- monoclinic hafnium oxide, C substitutional on O, on the O site with 3 Hf neighbours at a mean 2.08 Å, net spin 1 μB at charge +3 and 0 μB at charge +2: HISS (remark: it has rearranged away from the named sites; one charge is never the lowest (negative U); the spin is unsure; the host also self-traps holes; such values missed their lab check) vertical transition energy for radiative hole capture, initial charge state +2 2.32 eV, vertical optical transition energy for hole ionization at q = +3 4.80 eV
- β-silicon nitride, Zn substitutional on Si, net spin 1 μB at charge +1 and 2 μB at charge 0: DD-r²SCAN (remark: the spin is unsure; a lower electronic state was found; such values missed their lab check) Eem for electron capture at q = +1 (vertical, if radiative) 2.44 eV, vertical optical transition energy for hole ionization at q = +1 4.52 eV